DFT results

hybrid DFT (HSE06) gives ScSr₂O₃F(1 0 0) (P4/nmm) (8.0 Å film) a calculated smallest direct gap of 4.570 eV.

hybrid DFT (HSE06) predicts that the (112̄0) surface of Cs₂K₂CdP₂ (cesium potassium cadmium phosphide) (R3̄m) (8.6 Å film) has a calculated smallest direct gap of 0.867 eV.